DFT results

1. Ca6VO8 (Fm-3m, no. 225), yttrium substituting for calcium, site fraction 1/12: rev-vdW-DF2+U near-EF spin polarization 100 %, net spin magnetic moment per cell 3.001 Bohr magnetons, max. atomic spin moment ms 1.444 Bohr magnetons
2. Pt2Pd2Ni5(100) (C2/m, no. 12), t_film = 20.8 Å: DFT-HSE06 (remark: doubtful: the cells may be in different spin or electronic states, so their differences needn't come from the stated change) near-EF spin polarization -15.42 %
3. WCr3 (Fm-3m, no. 225), neutral antisite tungsten on the chromium sublattice (next to 8 Cr), 32 atoms per supercell: DFT-r2SCAN (remark: doubtful) near-EF spin polarization -19.15 %, max. atomic spin moment ms 2.241 Bohr magnetons
4. MnAl12 (Im-3), Cr substituting for Al, 1 in 24: mTASK near-EF spin polarization -23.87 %, max. atomic spin moment ms 3.771 Bohr magnetons
5. Ru2CoNi2Al5 (P4/mmm, no. 123): DFT-r2SCAN near-EF spin polarization 7.76 %, max. atomic spin moment ms 0.705 Bohr magnetons
6. Ni7Si (Fm-3m, no. 225), aluminum substituting for silicon, site fraction 1/4: DFT-r2SCAN (remark: doubtful: the average over energy may be far from the value at the Fermi level itself, and can even change the other way) near-EF spin polarization -59.55 %
7. Ta2WVS8 (P-6m2, no. 187), phosphorus substituting for sulfur (site 4 of 4), site fraction 1/24: rVV10 (remark: doubtful) near-EF spin polarization -10.05 %, net spin magnetic moment per cell 4.802 Bohr magnetons
8. Sr3OsO6 (P-1, no. 2), neutral strontium vacancy (5-fold site), 30 atoms per supercell: DFT-HSE06 near-EF spin polarization 95.31 %, net spin magnetic moment per cell 4 Bohr magnetons, max. atomic spin moment ms 0.964 Bohr magnetons
9. 6R-TaS2 (R3m), Mn substituting for Ta (site 1 of 2), 1 in 8: DFT-HSE06 (remark: doubtful) near-EF spin polarization -14.17 %, net spin magnetic moment per cell 7.808 Bohr magnetons
10. Ta2VPd9 (P4/mmm, no. 123), neutral tantalum vacancy, 24 atoms per supercell: DFT-r2SCAN (remark: not the ground state) near-EF spin polarization 39.76 %, net spin magnetic moment per cell 3.445 Bohr magnetons, max. atomic spin moment ms 2.031 Bohr magnetons
11. CoPt3(110) (Pmmm, no. 47), t_film = 6.6 Å: DFT-HSE06 (remark: doubtful) near-EF spin polarization -36.25 %
12. ScVF6 (Fm-3m, no. 225), neutral antisite scandium on the vanadium sublattice, 32 atoms per supercell: DFT-r2SCAN (remark: doubtful: the run may have ended in a false, metastable or unconverged electronic or spin state) near-EF spin polarization 100 %
13. D88 V5Si3, niobium substituting for vanadium (15-fold site), site fraction 1/20: DFT-r2SCAN (remark: doubtful: the cells may be in different spin or electronic states, so their differences needn't come from the stated change) near-EF spin polarization -1.74 %, max. atomic spin moment ms 0.905 Bohr magnetons
14. Fe (P6/mmm, no. 191): SCAN+rVV10 (remark: doubtful) near-EF spin polarization -33.20 %
15. MgNi2O4 (C2/m, no. 12), germanium substituting for nickel (site 1 of 3), site fraction 1/8: vdW-DF2 near-EF spin polarization 74.28 %, net spin magnetic moment per cell 8 Bohr magnetons, max. atomic spin moment ms 1.428 Bohr magnetons
16. Ni8Ge (I4/mmm, no. 139): r2SCAN+rVV10 (remark: doubtful: the average over energy may be far from the value at the Fermi level itself, and can even change the other way) near-EF spin polarization -59.02 %
17. BaFeRhP2 (I-4m2), (100) surface, 3.8 Å film: DFT-r2SCAN (remark: doubtful) near-EF spin polarization -21.83 %
18. Fe2O3 (R-3c): DFT-PBEsol near-EF spin polarization -78.65 %, max. atomic spin moment ms 0.893 Bohr magnetons; vs expt.: ordered moment 4.9 μB (α, for Fe, 4.2 K)
19. C15 YbRh2, iridium substituting for rhodium, site fraction 1/16: DFT-PBEsol near-EF spin polarization -25.99 %, max. atomic spin moment ms 0.256 Bohr magnetons
20. IrCoPbO6 (P312, no. 149), neutral cobalt self-interstitial, 27 atoms per supercell: DFT-r2SCAN near-EF spin polarization -1.32 %, net spin magnetic moment per cell 4.077 Bohr magnetons, max. atomic spin moment ms 0.606 Bohr magnetons
21. NbCo2 (Fd-3m, no. 227), iron substituting for niobium, site fraction 1/8: DFT-HSE06 near-EF spin polarization 7.64 %, max. atomic spin moment ms 2.969 Bohr magnetons
22. TiO (P-62m), Fe substituting for Ti (6-fold site), 1 in 18: SOGGA11 near-EF spin polarization -1.33 %, net spin magnetic moment per cell 4.505 Bohr magnetons, max. atomic spin moment ms 3.255 Bohr magnetons
23. VSn2TaSe8 (P2/m, no. 10), tellurium substituting for selenium (next to 1 Sn and 2 Ta), site fraction 1/16: DFT (LDA) (remark: doubtful: the cells may differ in a second way, such as a distortion that only some of them made, so their differences needn't come from the stated change) near-EF spin polarization 26.91 %, net spin magnetic moment per cell 1.455 Bohr magnetons, max. atomic spin moment ms 0.991 Bohr magnetons
24. cubic perovskite BaNbO3 (Pm-3m), Gd substituting for Ba, 1 in 8: DFT-PBEsol (remark: doubtful) near-EF spin polarization -30.95 %, net spin magnetic moment per cell 6.099 Bohr magnetons